Simulation summary

Compound & Space group & Case & experimental value & Theory & Result \\
\hline
Fe & Fm$\bar{3}$m & - & Fe (Im-3m): longitudinal speed of sound 5900 m/s, or 5.9 km/s (typical value), Debye temperature 453 K (calorimetric, heat capacity Debye fit); Fe (cubic): transverse speed of sound 3.23 km/s (0 K) & PET-OMat-S (machine-learned potential) & isotropic aggregate V$_{P}$ 5.175 km/s; polycrystalline shear wave velocity 3.332 km/s; Debye temperature from elastic wave velocities 500.1 K \\
VCrSe2 & C2/m & - & - & DFT (PBE) & average volume per atom 18.1 A^3/atom \\
PbCdTe$_{2}$ & P3m1 & pressure: 1.5 GPa & - & mBJ & effective mass of electrons 0.36 m0 \\
Nb$_{3}$MoCo$_{12}$ & P4/mmm & (001) in-plane biaxial strain of +1% & - & DFT (PBE) & lattice strain perpendicular to the (001) planes -0.899 % \\